Simulation summary

1. smithsonite (ZnCO3) (R-3c): PBEsol harmonic mean of the directional hole effective masses 1.653 m0
2. ZnCdSeTe (P$\bar{4}$m2, #115), 4:4 superlattice: PBE+D3(BJ) (remark: doubtful: the cell isn't fully relaxed) harmonic mean of the directional hole effective masses 0.163 m0
3. WSeS (P$\bar{6}$m2, #187), 4:4 superlattice: r2SCAN harmonic mean of the directional hole effective masses 0.765 m0
4. CsRbCu$_{2}$S$_{4}$ (Amm2, #38), 1:1 superlattice: PBEsol (remark: doubtful) harmonic mean of the directional hole effective masses 2.670 m0
5. SnGeSeS (Pm), 2 + 2 superlattice: revPBE harmonic mean of the directional hole effective masses 0.344 m0
6. Hf2SrBaO6 (Fm-3m): MS2 (remark: doubtful) harmonic mean of the directional hole effective masses 1.234 m0
7. W2SSe3 (P3m1): RPBE harmonic mean of the directional hole effective masses 0.748 m0
8. Cs$_{2}$CdPbBr$_{3}$Cl$_{3}$ (R$\bar{3}$m, #166), 2:2 superlattice: PBEsol harmonic mean of the directional hole effective masses 0.553 m0
9. InGaAl2P4 (P-4m2), periodic 1/1 multilayer: PBEsol+SOC (remark: doubtful: the result may have an error that comes from the set-up or the analysis) harmonic mean of the directional hole effective masses 0.299 m0
10. zinc-blende AlSb: PBE+D3(BJ) harmonic mean of the directional hole effective masses 0.180 m0 [measured: hole mass 0.4 m_e (mean value)]
11. Si$_{2}$TeS$_{3}$ (C2, #5): optB88-vdW harmonic mean of the directional hole effective masses 1.836 m0
12. B1 SrS: PBE harmonic mean of the directional hole effective masses 0.535 m0
13. MgCd$_{3}$Se$_{2}$S$_{2}$ (Cmm2, #35), 1:1 superlattice: WC harmonic mean of the directional hole effective masses 0.314 m0
14. CdZnSSe (P3m1): r2SCAN harmonic mean of the directional hole effective masses 0.352 m0
15. Sc2AlInN4 (I-4m2), 1 + 1 superlattice: PBEsol harmonic mean of the directional hole effective masses 0.663 m0
16. Hg2MgZnS4 (P3m1), 2 + 2 superlattice: PBEsol harmonic mean of the directional hole effective masses 0.258 m0
17. WMoSe$_{2}$S$_{2}$ (P$\bar{6}$m2, #187), 4:4 superlattice: AM05 harmonic mean of the directional hole effective masses 0.828 m0
18. InAlP$_{2}$ (P$\bar{4}$m2, #115): PBE harmonic mean of the directional hole effective masses 0.244 m0
19. HfZrCl8 (P2), 1 + 1 superlattice: PBE+D3(BJ) (remark: doubtful) harmonic mean of the directional hole effective masses 2.038 m0
20. HfGeZr$_{2}$O$_{8}$ (P1, #1), 2:2 superlattice: PBE (remark: doubtful) harmonic mean of the directional hole effective masses 2.577 m0
21. In$_{2}$Al$_{2}$SSe$_{3}$ (P3m1, #156): PBE+D3(BJ) harmonic mean of the directional hole effective masses 0.339 m0
22. In$_{2}$Al$_{2}$SbAsP$_{2}$ (Pmm2, #25), 1:1 superlattice: LDA (remark: doubtful) harmonic mean of the directional hole effective masses 0.363 m0
23. CsCl-type CsBr (Pm-3m): TPSS (remark: doubtful) harmonic mean of the directional hole effective masses 1.085 m0
24. PbCdSeS (R3m, #160): r2SCAN harmonic mean of the directional hole effective masses 0.511 m0
25. ScNbO$_{4}$ (Cmmm, #65): PBE harmonic mean of the directional hole effective masses 2.194 m0
26. Mg$_{3}$Zn$_{3}$SSe$_{5}$ (Cm, #8), 2:2 superlattice: r2SCAN harmonic mean of the directional hole effective masses 0.429 m0
27. Cd3ZnTeSSe2 (Pm), 2 + 2 superlattice: PBE (remark: doubtful: the cells may differ in a second way, such as a distortion that only some of them made, so their differences needn't come from the stated change) harmonic mean of the directional hole effective masses 0.239 m0
28. Al$_{2}$PAs (R3m, #160): LDA harmonic mean of the directional hole effective masses 0.275 m0
29. Mg$_{3}$O$_{2}$S (P$\bar{3}$m1, #164): SCAN (remark: doubtful) harmonic mean of the directional hole effective masses 0.517 m0
30. Ge$_{2}$N$_{2}$O (Cmc2$_{1}$, #36): PBE harmonic mean of the directional hole effective masses 1.675 m0
31. NaLiAl$_{2}$S$_{4}$ (P3m1, #156), 1:1 superlattice: PBEsol (remark: doubtful: the gap is so narrow that the bands may be inverted) harmonic mean of the directional hole effective masses 0.949 m0
32. WTeO$_{6}$ (R32, #155), 2:2 superlattice: r2SCAN harmonic mean of the directional hole effective masses 4.114 m0